DFT results

We ran PBEsol on Ta3Ag in Cmmm (at 8 GPa) and found that its N(E) within ~0.2 eV of E_F is 0.752 states/eV per atom, its average Fermi velocity is 4.233 10⁵ m/s, its Voigt–Reuss–Hill shear modulus is 68.92 GPa, its Young's modulus (Voigt–Reuss–Hill average) is 187.1 GPa, its ν_H is 0.357 and its polycrystalline P-wave velocity is 4.380 km s⁻¹.